| Compound | Symmetry | System | Method | Result |
|---|---|---|---|---|
| MgIr | #221 | - | r²SCAN | formation energy -0.31 eV per atom |
| Ba3Au2 | #127 | - | r²SCAN | density 7.22 g/cm³; energy above competing phases 17 meV/atom; cohesive energy 3.23 eV/atom; states at Fermi level 0.51 per eV per atom |
| LiTlSe | #129 | - | HSE | calculated band gap 1.30 eV |
| LiLaSnSe4 | Ama2 | - | r2SCAN+rVV10 | net magnetic moment 0.00 μB per atom |
| Mg2Pd | Pnma | - | DFT-LDA | density 5.15 g/cm³; states at Fermi level 0.36 per eV per atom |
| Ni3CdZn2 | #123 | - | linear response in PBEsol | electron-phonon coupling λ 0.13 |
| HfSeS | P3m1 | temperature: 300 | r2SCAN+D4 | lattice thermal conductivity in its best direction at 300 K by the Boltzmann equation in r2SCAN 14.45 W/(m K); lattice thermal conductivity in r2SCAN with dispersion forces at 300 K in the worst direction 1.73 W/(m K); ratio of the best direction's lattice thermal conductivity to the worst's at 300 K by the Boltzmann equation in r2SCAN 8.36; mean lattice thermal conductivity with one isotope of each element at 300 K by the Boltzmann equation in r2SCAN 10.29 W/(m K); mean width of the phonons, as a share of their frequency, at 300 K by the Boltzmann equation in r2SCAN 3.2 %; free path beyond which half of the heat is carried at 300 K by the Boltzmann equation in r2SCAN 70.4 nm |
| TlCuI2 | I-4m2 | - | HSE | calculated least direct gap 2.83 eV |
| Y3CdO | #221 | - | r²SCAN | resistivity at 300 K of a square wire 8 nm wide in r2SCAN 41.2 μΩ cm |
| Ba2NiTiO5 | #194 | - | HSE | calculated band gap 1.96 eV |
| Na2ThSb2 | #164 | - | r2SCAN+rVV10, averaged at 300 K | mean hole mass 0.73 mₑ |
| TlBa2NbO6 | #87 | - | r²SCAN | formation energy -2.60 eV per atom |